crystal & symmetry & theory & result & experiment \\
\hline
NiPd & P4/nmm, No. 129 & DFT (PBEsol) & ρ 10.87 g/cm^3; DOS(E_F) 1.51 per eV per atom & - \\
HfOS & P2_13, No. 198 & r2SCAN meta-GGA & ρ 8.21 g/cm^3; ΔE vs. competing phases -4 meV atom⁻¹; cohesive energy (E_coh) 6.86 eV atom⁻¹ & - \\
NaMnF3 & Pnma & r²SCAN+U & ρ 3.55 g/cm^3 & density = 3.48 g/cm³ \\
Ba2HgWO6 & R-3, No. 148 & DD-r²SCANH with spin-orbit coupling & theoretical bandgap energy 4.16 eV & - \\
LiZn2BO4 & Pmn2_1, No. 31 & HSE06 hybrid DFT & theoretical smallest direct gap 4.98 eV & - \\
Ca3Cu3ZnGa & Cmc2_1, No. 36 & r2SCAN meta-GGA & net magnetic moment μ 0.00 μB per atom & - \\
full-Heusler Li2TlBi & - & DFT (PBE) & net magnetic moment μ 0.00 μB per atom & - \\
PbF2 & P-62c, No. 190 & r2SCAN meta-GGA & ρ 8.49 g/cm^3; ΔE vs. competing phases 5 meV atom⁻¹; cohesive energy (E_coh) 4.08 eV atom⁻¹ & PbF2 (PbCl2 type, Pnma): cohesive energy = 244.2 kcal/mol; PbF2 (phase not stated): density = 8.24 g/cm³ (293 K, one of two values) \\
NaMgGaP2 & P3m1, No. 156 & HSEsol & V/N 20.4 A^3/atom & - \\
K2AgAsBr6 & Fm-3m & HSE06 hybrid DFT & theoretical bandgap energy 1.31 eV & - \\
PbPdO4 & P2/m, No. 10 & r2SCAN meta-GGA & ρ 8.57 g/cm^3; ΔE vs. competing phases 52 meV atom⁻¹; cohesive energy (E_coh) 3.71 eV atom⁻¹ & - \\
V4InAlC2 & P-6m2, No. 187 & r2SCAN meta-GGA & ρ 6.11 g/cm^3; ΔE vs. competing phases 13 meV atom⁻¹; cohesive energy (E_coh) 5.49 eV atom⁻¹; DOS(E_F) 0.61 per eV per atom & - \\
Ba2SnTe3 & P-3m1, No. 164 & r²SCAN+rVV10 & formation enthalpy -1.45 eV atom⁻¹ & - \\
Mn3V2O8 & C2/m, No. 12 & r2SCAN meta-GGA & theoretical smallest direct gap 0.12 eV & - \\
LiNi3O4 & I4_122, No. 98 & HSE06 hybrid DFT & V/N 8.7 A^3/atom & - \\
NaH4BO4 & P2, No. 3 & r²SCAN+rVV10 & theoretical smallest direct gap 5.83 eV & - \\
KInBr3 & P-3, No. 147 & HSE06 hybrid DFT & theoretical smallest direct gap 3.38 eV & - \\
Hf(SeO3)2 & P-3, No. 147 & DFT (PBE) & V/N 19.2 A^3/atom & - \\
Mn3TiO6 & R3 & r²SCAN+rVV10 & theoretical smallest direct gap 1.15 eV & - \\
SiO2 & Cmcm, No. 63 & DFT (PBE) & net magnetic moment μ 0.00 μB per atom & - \\
LiCrTcO4 & Cmc2_1, No. 36 & r²SCAN+U & formation enthalpy -2.12 eV atom⁻¹ & - \\
TiMnSb2 & P-3m1, No. 164 & r2SCAN meta-GGA & maximum magnetic moment on an individual atom 3.93 Bohr magnetons; volume magnetization μ_0M 0.60 T; unsigned degree of spin polarisation at E_F 4 %; FM stabilisation energy against the most favourable competing order 30 meV per magnetic atom & - \\
Ag2AuIn4Sn2 & I4/mmm, No. 139 & r2SCAN meta-GGA & modulus of rigidity (G) 10.6 GPa; Young's modulus 30.1 GPa & - \\
Ba2LaRuO6 & C2/m, No. 12 & a test of r²SCAN's magnetic order (no splitting calculated) & HSE06-calculated average altermagnetic (AM) splitting of opposite-spin bands 0.000 eV & - \\